Calculated properties

formula & symmetry & system & method & remark & result & expt. \\
\hline
tetragonal Cd2GeSiN4 & #82 & - & GAM & - & K0 142 GPa & - \\
cubic HgNi & #221 & -0.75% biaxial strain in the (001) plane & DFT (r2SCAN) & - & N(E) within ~0.2 eV of EF 0.593 states/eV per atom; ⟨vF⟩ 5.649 10⁵ m/s; E_strained − E_unstrained 0.118 meV/atom; mean in-plane stress σ∥ (positive = tensile) -0.247 GPa & - \\
tetragonal Ni3Sb & #139 & - & DFT (PBEsol) & - & enthalpy of formation -0.2 eV per atom & Ni3Sb (δ, Pmmn): formation enthalpy -75.3 kJ/mol \\
cubic indium mononitride (InN) & #216 & +2.4% uniaxial strain along [111] & optB88-vdW & - & computed E_gap 0.0 eV & unstrained InN (zincblende, F-43m): band gap 0.61 eV (direct) \\
Ag2Al & Cmc21 & - & r2SCAN+rVV10 & - & mean atomic volume 17 Å3/atom & - \\
orthorhombic CaRh2C2 & #70 & - & MACE-MPA-0 (machine-learned potential) & - & enthalpy of formation -0.1 eV per atom & - \\
C49-titanium disilicide & - & +2% biaxial strain in the (100) plane & SevenNet-0 (machine-learned potential) & without LO-TO splitting & highest Γ-point phonon frequency 334 cm-1 & - \\
trigonal ordered GaAs0.75Sb0.25 & #156 & - & PET-OMat-S (machine-learned potential) & without LO-TO splitting & highest Γ-point phonon frequency 244 cm-1 & - \\